When an O atom (bonded to 2 In and 1 Ga at 1.91 to 2.23 Å) in amorphous ternary oxide containing indium and gallium in a mole ratio of 1 to 2 (defect-free, quenched sample 7) is calculated with HSE06 on r²SCAN geometries (remark: such values missed their lab check; a learned potential made the glass), the ¹⁷O C_Q is -2.74 MHz.

We ran r2SCAN on an O atom (bonded to 3 In; 2.94 Å from the defect) at an O vacancy holding two H (charge +2; as one H on metal and a hydroxyl; the missing O was bonded to 2 In and 2 Ga; nearest metals Ga at 1.7 Å, In at 2.3 Å, In at 2.4 Å, Ga at 2.6 Å and In at 3.5 Å) in amorphous phase of In-Ga-Zn-O with 3:2:1 cation stoichiometry (remark: such values missed their lab check; a learned potential made the glass) and found that its ¹⁷O C_Q is 5.77 MHz and its EFG asymmetry parameter η is 0.33.

When an O atom (bonded to 2 In and 1 Ga; to 3 In and 1 Ga without the defect; 4.00 Å from the defect) at interstitial H (charge -1; as a hydroxyl; nearest metals In at 2.6 Å, In at 2.6 Å, Ga at 2.8 Å, Ga at 2.9 Å and In at 2.9 Å) in amorphous ternary oxide containing indium and gallium in a mole ratio of 2 to 1 is calculated with r2SCAN (remark: such values missed their lab check; a learned potential made the glass; it may ionize in a larger cell; metals trap two of the electrons, and in HSE06 such forms are almost never as stable as charge +1; includes a lasting rearrangement of the glass), the ¹⁷O C_Q is 4.96 MHz and the EFG asymmetry parameter η is 0.14.

When an O atom (bonded to 1 Ga and 2 Zn at 1.81 to 2.02 Å) in amorphous ternary oxide containing gallium and zinc in a mole ratio of 2 to 1 (defect-free, quenched sample 4) is calculated with HSE06 on r²SCAN geometries (remark: such values missed their lab check; a learned potential made the glass), the ¹⁷O C_Q is 5.42 MHz.

When an O atom (bonded to 1 In, 1 Ga and 2 Zn; 3.92 Å from the defect) at interstitial H (charge +1; as a hydroxyl; nearest metals Ga at 2.3 Å, In at 2.5 Å, In at 2.5 Å, Ga at 2.6 Å and Ga at 2.8 Å) in amorphous phase of In-Ga-Zn-O with 1:4:1 cation stoichiometry is calculated with LAK on r²SCAN geometries (remark: such values missed their lab check; a learned potential made the glass), the ¹⁷O C_Q is 4.14 MHz.

When an O atom (bonded to 3 Ga at 1.89 to 1.96 Å) (the higher in coupling of 2 such) in amorphous ternary oxide containing gallium and zinc in a mole ratio of 5 to 1 (defect-free, quenched sample 4) is calculated with r2SCAN (remark: such values missed their lab check; a learned potential made the glass), the ¹⁷O C_Q is 5.49 MHz and the EFG asymmetry parameter η is 0.59.

We ran HSE06 on r²SCAN geometries on an O atom (bonded to 2 In and 2 Ga at 1.87 to 2.33 Å) in amorphous ternary oxide containing indium and gallium in a mole ratio of 1 to 1 (defect-free, quenched sample 7) (remark: such values missed their lab check; a learned potential made the glass) and found that its ¹⁷O C_Q is 3.72 MHz.

We ran HSE06 on r²SCAN geometries on an O atom (bonded to 2 In and 2 Zn; 3.01 Å from the defect) at an O vacancy with one H 2.3 Å away (charge -1; as H on metal; the missing O was bonded to 1 In and 3 Zn; the metals nearest to the vacant site are In at 1.9 Å, Zn at 2.0 Å, Zn at 2.2 Å, Zn at 2.2 Å and In at 3.0 Å) in amorphous ternary oxide containing indium and zinc in a mole ratio of 1 to 1 (remark: such values missed their lab check; a learned potential made the glass; it may ionize in a larger cell; metals trap two of the electrons, and in HSE06 such forms are almost never as stable as charge +1) and found that its ¹⁷O C_Q is 2.04 MHz.

When an O atom (bonded to 3 Ga at 1.82 to 1.96 Å) in amorphous ternary oxide containing indium and gallium in a mole ratio of 1 to 5 (defect-free, quenched sample 3) is calculated with r2SCAN (remark: such values missed their lab check; a learned potential made the glass), the ¹⁷O C_Q is 4.99 MHz and the EFG asymmetry parameter η is 0.58.

When an O atom (bonded to 2 Ga and 1 Zn; 3.73 Å from the defect) at an O vacancy with one H 3.9 Å away (charge -1; as H on metal; the missing O was bonded to 1 Ga and 3 Zn; the metals nearest to the vacant site are Ga at 1.6 Å, Zn at 1.6 Å, Ga at 2.0 Å, Ga at 3.2 Å and Ga at 3.3 Å) in amorphous In-Ga-Zn oxide (In:Ga:Zn = 1:3:2) is calculated with HSE06 on r²SCAN geometries (remark: such values missed their lab check; a learned potential made the glass; it may ionize in a larger cell; metals trap two of the electrons, and in HSE06 such forms are almost never as stable as charge +1), the ¹⁷O C_Q is 5.29 MHz.

We ran HSE06 on r²SCAN geometries on an O atom (bonded to 2 Ga and 1 Zn; to 2 Ga and 2 Zn without the defect; 2.91 Å from the defect) at an O vacancy with one H 3.3 Å away (charge -1; as H on metal; the missing O was bonded to 2 Ga and 1 Zn; the metals nearest to the vacant site are In at 1.5 Å, Ga at 1.8 Å, Zn at 2.1 Å, In at 3.2 Å and Ga at 3.3 Å) in amorphous phase of In-Ga-Zn-O with 1:2:1 cation stoichiometry (remark: such values missed their lab check; a learned potential made the glass; metals trap two of the electrons, and in HSE06 such forms are almost never as stable as charge +1) and found that its ¹⁷O C_Q is 5.46 MHz.

We ran HSE06 on r²SCAN geometries on an O atom (bonded to 1 In, 1 Ga and 1 Zn at 1.86 to 2.08 Å) in amorphous phase of In-Ga-Zn-O with 2:1:3 cation stoichiometry (defect-free, quenched sample 5) (remark: such values missed their lab check; a learned potential made the glass) and found that its ¹⁷O C_Q is 5.34 MHz.

We ran HSE06 on r²SCAN geometries on an O atom (neighbours Ga at 1.80 Å (which has 4 O), Ga at 1.92 Å (4 O), In at 2.21 Å (6 O); 3.4 Å from the defect) at an O vacancy holding one H (charge +1; as H on metal; the missing O was bonded to 1 In and 2 Ga; nearest metals Ga at 1.6 Å, In at 2.5 Å, Ga at 2.8 Å, Ga at 2.8 Å and In at 3.2 Å) in amorphous phase of In-Ga-Zn-O with 2:3:1 cation stoichiometry (remark: such values missed their lab check; a learned potential made the glass; includes a lasting rearrangement of the glass; the sign means little, as η is near 1) and found that its ¹⁷O C_Q is 6.10 MHz and its EFG asymmetry parameter η is 0.96.

When an O atom (bonded to 1 Ga and 2 Zn; 3.22 Å from the defect) at interstitial H (charge +1; as a hydroxyl; nearest metals Ga at 2.5 Å, Zn at 2.6 Å, In at 3.0 Å, Zn at 3.0 Å and Zn at 3.1 Å) in amorphous phase of In-Ga-Zn-O with 1:3:6 cation stoichiometry is calculated with LAK on r²SCAN geometries (remark: such values missed their lab check; a learned potential made the glass), the ¹⁷O C_Q is -2.92 MHz.

We ran HSE06 on r²SCAN geometries on an O atom (bonded to 2 In and 1 Ga at 1.85 to 2.12 Å) in amorphous In-Ga-Zn oxide (In:Ga:Zn = 3:1:1) (defect-free, quenched sample 6) (remark: such values missed their lab check; a learned potential made the glass) and found that its ¹⁷O C_Q is 5.45 MHz.

When an O atom (bonded to 3 In and 1 Zn; 2.70 Å from the defect) at an O vacancy with one H 2.5 Å away (charge -1; as H on metal; the missing O was bonded to 2 In and 2 Zn; the metals nearest to the vacant site are In at 1.6 Å, In at 1.9 Å, In at 2.5 Å, Zn at 2.5 Å and Zn at 2.8 Å) in amorphous phase of In-Ga-Zn-O with 5:1:6 cation stoichiometry is calculated with HSE06 on r²SCAN geometries (remark: such values missed their lab check; a learned potential made the glass; it may ionize in a larger cell; metals trap two of the electrons, and in HSE06 such forms are almost never as stable as charge +1; includes a lasting rearrangement of the glass), the ¹⁷O C_Q is 3.43 MHz.

When an O atom (bonded to 2 In and 2 Ga; 2.77 Å from the defect) at interstitial H (charge -1; as a hydroxyl; nearest metals Zn at 2.5 Å, In at 2.6 Å, In at 2.7 Å, In at 2.7 Å and In at 2.7 Å) in a-InGaZnO₄ (cooling rate 3 K/ps) is calculated with LAK on r²SCAN geometries (remark: such values missed their lab check; a learned potential made the glass; metals trap two of the electrons, and in HSE06 such forms are almost never as stable as charge +1; includes a lasting rearrangement of the glass), the ¹⁷O C_Q is -1.60 MHz.

When an O atom (bonded to 3 Ga; to 2 Ga without the defect; 2.60 Å from the defect) at interstitial H (charge -1; as H on metal; nearest metals Ga at 1.5 Å, Zn at 2.1 Å, Ga at 2.7 Å, Zn at 2.9 Å and Ga at 3.1 Å) in amorphous ternary oxide containing gallium and zinc in a mole ratio of 1 to 1 is calculated with HSE06 on r²SCAN geometries (remark: such values missed their lab check; a learned potential made the glass; usually not the lowest form at this charge; includes a lasting rearrangement of the glass; the sign means little, as η is near 1), the ¹⁷O C_Q is 3.72 MHz.

When an O atom (bonded to 4 Zn at 1.96 to 2.00 Å) (the higher in coupling of 2 such) in amorphous ternary oxide containing gallium and zinc in a mole ratio of 1 to 5 (defect-free, quenched sample 4) is calculated with r2SCAN (remark: such values missed their lab check; a learned potential made the glass; the sign means little, as η is near 1), the ¹⁷O C_Q is -1.57 MHz and the EFG asymmetry parameter η is 0.97.

When an O atom (bonded to 2 Ga and 1 Zn; 3.79 Å from the defect) at interstitial H (charge -1; as a hydroxyl; nearest metals Zn at 2.3 Å, Zn at 2.4 Å, Zn at 2.4 Å, Zn at 2.7 Å and Ga at 2.9 Å) in amorphous ternary oxide containing gallium and zinc in a mole ratio of 1 to 2 is calculated with r2SCAN (remark: such values missed their lab check; a learned potential made the glass; it may ionize in a larger cell; metals trap two of the electrons, and in HSE06 such forms are almost never as stable as charge +1; includes a lasting rearrangement of the glass), the ¹⁷O C_Q is 4.04 MHz and the EFG asymmetry parameter η is 0.54.

When an O atom (bonded to 2 In and 1 Zn; 3.86 Å from the defect) at an O vacancy (charge 0; the missing O was bonded to 3 In and 1 Zn; nearest metals In at 2.0 Å, In at 2.2 Å, In at 2.5 Å, Zn at 3.3 Å and In at 3.5 Å) in amorphous ternary oxide containing indium and zinc in a mole ratio of 5 to 1 is calculated with LAK on r²SCAN geometries (remark: such values missed their lab check; a learned potential made the glass; it may ionize in a larger cell), the ¹⁷O C_Q is 3.50 MHz.